{"formula": "pair of neutral Al and Sc atoms in vacuum", "case": "lowest-energy state found, with respect to the isolated atoms", "xc": "scalar-relativistic CCSD(T)", "remark": "not checked against measurements", "interaction energy (0.15 Å apart) [eV]": 9681.0, "interaction energy (0.2 Å apart) [eV]": 5547.7, "interaction energy (0.25 Å apart) [eV]": 3492.1, "interaction energy (0.3 Å apart) [eV]": 2381.8, "interaction energy (0.35 Å apart) [eV]": 1699.1, "interaction energy (0.4 Å apart) [eV]": 1195.7}
{"formula": "pair of neutral Kr and Rh atoms in vacuum", "case": "lowest-energy state found, with respect to the isolated atoms", "xc": "scalar-relativistic MP2", "remark": "not checked against measurements", "interaction energy (3 Å apart) [eV]": -0.137}
{"formula": "pair of neutral P and K atoms in vacuum", "case": "lowest-energy state found, with respect to the isolated atoms", "xc": "scalar-relativistic LDA", "remark": "not checked against measurements", "interaction energy (0.15 Å apart) [eV]": 10104.8, "interaction energy (0.2 Å apart) [eV]": 5797.4, "interaction energy (0.25 Å apart) [eV]": 3660.7, "interaction energy (0.3 Å apart) [eV]": 2511.7, "interaction energy (0.35 Å apart) [eV]": 1785.3, "interaction energy (0.4 Å apart) [eV]": 1262.9}
{"formula": "pair of neutral P and Rh atoms in vacuum", "case": "lowest-energy state found, with respect to the isolated atoms", "xc": "scalar-relativistic LDA", "remark": "not checked against measurements", "interaction energy (1.8 Å apart) [eV]": -4.743, "interaction energy (2 Å apart) [eV]": -5.198}
{"formula": "pair of neutral La and Tl atoms in vacuum", "case": "lowest-energy state found, with respect to the isolated atoms", "xc": "scalar-relativistic MP2", "remark": "not checked against measurements; lacks spin-orbit coupling, which matters here", "interaction energy (2 Å apart) [eV]": 7.093, "interaction energy (2.2 Å apart) [eV]": 2.533, "interaction energy (2.4 Å apart) [eV]": 0.392, "interaction energy (2.6 Å apart) [eV]": -0.663, "interaction energy (2.8 Å apart) [eV]": -1.223}
{"formula": "an isolated pair of neutral Mg and Rb atoms", "case": "lowest electronic state found, relative to the separate atoms", "xc": "scalar-relativistic Hartree-Fock", "remark": "not checked against measurements", "interaction energy (1.1 Å apart) [eV]": 69.47, "interaction energy (1.2 Å apart) [eV]": 50.24, "interaction energy (1.3 Å apart) [eV]": 36.35, "interaction energy (1.4 Å apart) [eV]": 26.43, "interaction energy (1.5 Å apart) [eV]": 19.42, "interaction energy (1.6 Å apart) [eV]": 14.51}
{"formula": "an isolated pair of neutral Ne and Cr atoms", "case": "lowest electronic state found, relative to the separate atoms", "xc": "scalar-relativistic Hartree-Fock", "remark": "not checked against measurements", "interaction energy (0.9 Å apart) [eV]": 75.08, "interaction energy (1 Å apart) [eV]": 50.15, "interaction energy (1.1 Å apart) [eV]": 32.42, "interaction energy (1.2 Å apart) [eV]": 20.69, "interaction energy (1.3 Å apart) [eV]": 13.21, "interaction energy (1.4 Å apart) [eV]": 8.560}
{"formula": "pair of neutral Li and Ca atoms in vacuum", "case": "lowest-energy state found, with respect to the isolated atoms", "xc": "scalar-relativistic Hartree-Fock", "remark": "not checked against measurements", "interaction energy (0.3 Å apart) [eV]": 676.4, "interaction energy (0.35 Å apart) [eV]": 474.4, "interaction energy (0.4 Å apart) [eV]": 341.7, "interaction energy (0.45 Å apart) [eV]": 253.1, "interaction energy (0.5 Å apart) [eV]": 192.9, "interaction energy (0.6 Å apart) [eV]": 121.5}